First-principles data

crystal, symmetry, method, result
(010) intermetallic Cu2NiSn surface, #31, the study of adsorption in HSE06+D4 (starting from r²SCAN's structures), HSE06+D4 adsorption energy of hydrogen -0.48 eV
Ge11RuSi12O48, #5, HSE06 hybrid DFT, calculated E_g 3.01 eV